We ran PET-OMat-S (machine-learned potential) on Au on the Mg site (site 1 of 2) in Zn2MgO3 (space group P3m1, No. 156) (1 out of 6) and found that its ΔE_sub is 6.94 eV.